- Pa₄GdN₅ (space group P4/nmm, No. 129): DFT-r2SCAN formation energy -1.8 eV per atom
- Al₃NiY₃Si₂ (space group P6̄2m, No. 189): DFT-PBE formation energy -0.7 eV per atom
- AlMo₃Pa₂ (space group P6₃/mmc, No. 194): DFT-PBE formation energy -0.1 eV per atom
- K3Ti2F9 (space group P321): r2SCAN+U formation energy -3.4 eV per atom
- LaMn4As12 (space group Im-3), no spin: DFT-r2SCAN formation energy -0.2 eV per atom
- CuSrN (space group P4₂/mmc, No. 131): DFT-r2SCAN formation energy -0.5 eV per atom
- Cs2Se (space group P42/mnm): rev-vdW-DF2 formation energy -1.0 eV per atom
- AlCaSiH (space group P3m1, No. 156): DFT-r2SCAN formation energy -0.5 eV per atom
- ScClO₈S (space group Fmm2, No. 42): PBE0 formation energy -1.2 eV per atom
- Mn₄Li₆Sb₅ (space group I4̄, No. 82): DFT-r2SCAN formation energy -0.5 eV per atom
- SnYNa (space group P6₃/mmc, No. 194): DFT-PBE formation energy -0.5 eV per atom
- UCsS₃ (space group R3̄, No. 148): r2SCAN+rVV10 formation energy -1.6 eV per atom
- EuRhGa3 (space group Cmcm): DFT-r2SCAN formation energy -0.7 eV per atom
- IrFeSbO₆ (space group P4̄2₁m, No. 113): DFT-r2SCAN formation energy -1.3 eV per atom
- NaHg2TaBr6 (space group Fm-3m): r2SCAN+rVV10 formation energy -0.9 eV per atom
- MoSrRa₂O₆ (space group R3̄, No. 148): DFT-r2SCAN formation energy -2.8 eV per atom
- Hf₂PbO₆ (space group P4₂/mnm, No. 136): DFT-r2SCAN formation energy -2.8 eV per atom
- Li3LaO (space group Cmcm): DFT-r2SCAN formation energy -1.2 eV per atom
- SrI₂O₆ (space group P3̄, No. 147): HSE06+D3 formation energy -1.0 eV per atom; vs experiment: SrI2O6 (P-1): formation enthalpy = -1019.2 kJ/mol (298 K)
- IrBa₂O₅ (space group P4/mmm, No. 123): r2SCAN+rVV10 formation energy -2.0 eV per atom
- IrMn₂Ge (space group I4̄m2, No. 119): DFT-r2SCAN formation energy -0.3 eV per atom
- GaAu₃SCl₄ (space group Cmcm, No. 63), spin polarisation off: DFT-PBE formation energy -0.6 eV per atom
- Al₅Au₃La₂ (space group Ibam, No. 72): DFT-PBEsol formation energy -0.7 eV per atom
- Mg₂AsN₃ (space group Cc, No. 9): DFT-HSE06 formation energy -0.5 eV per atom
- TlCuThPo₃ (space group Cmcm, No. 63): r2SCAN+rVV10 formation energy -0.6 eV per atom
- Bi₂Sr₄O (space group I4/mmm, No. 139): DFT-r2SCAN formation energy -1.7 eV per atom
- V₂TiCrO₆ (space group R3, No. 146): r2SCAN+rVV10 formation energy -2.8 eV per atom
- xenotime-type ScPO₄: r2SCAN+rVV10 formation energy -3.2 eV per atom
- AlNa₃H₄I₂ (space group Cmc2₁, No. 36): DFT-PBE formation energy -0.6 eV per atom
- CaY2Ni2Si4 (space group I41/amd): DFT-r2SCAN formation energy -0.7 eV per atom
- HfCaSiO₅ (space group P1̄, No. 2): DFT-PBE formation energy -3.2 eV per atom
- FeMn₂Cr₅ (space group P4/mmm, No. 123): DFT-r2SCAN formation energy 0.0 eV per atom